| crystal | space group | case | functional | remark | result |
|---|---|---|---|---|---|
| Cd1 Hg1 S1 Te1 | R3m | substitutional P on the S site (P_S), 1-in-7 replacement | DFT-PBEsol | doubtful | substitution energy E_sub 1.22 eV |
| W2MoSi6 | C2/m | (100) surface, 11.7 Å film | WC | - | work function φ 4.44 eV |
| D019 trititanium aluminide | - | substitutional Hf on the Ti site (Hf_Ti), 1-in-18 replacement | DFT-PBEsol | - | a-axis length 5.713 Å; unit-cell parameter c 4.626 Å; average nearest-neighbor distance at the 12-coordinate dopant site 2.880 Å; volume change per atom 1.322 % |
| GST124 (GeSb2Te4) | R-3m | (10-11) surface plane, 7.3 Å slab | DFT-PBE | - | work function φ 4.61 eV |
| Ag1 H4 Na1 Pd1 | I-4m2 | - | SevenNet-0 (machine-learned potential) | - | Voigt–Reuss–Hill shear modulus 17.70 GPa; aggregate Young's modulus Y (VRH) 48.43 GPa; highest Gamma-point phonon wavenumber of the calculated cell 1885 1/cm; Hill-averaged Poisson ratio 0.368; longitudinal acoustic velocity (polycrystalline average) 4.082 km/s; speed of sound (shear waves, polycrystal) 1.866 km/s |
| (11-20)-oriented Cd1 Hg1 S1 Se1 surface | R3m | 8.5 Å slab | DFT-PBEsol | - | electron affinity 4.64 eV |
| In2BrCl | Pm | - | DFT-PBE | - | average volume per atom 32.8 Å3/atom |
| (110)-oriented Co2 Mn1 Pd1 surface | P4mm | 3.9 Å slab | DFT-PBE | - | specific surface energy 1.89 J/m² |